Computed values

| Formula | Symmetry | Theory | Remark | Mean density of states in a window of roughly ±0.4 eV centred on E_F [states/eV per atom] |
|---|---|---|---|---|
| La2Ta2O9 | C2/m, No. 12 | PBE | doubtful | 0.091 |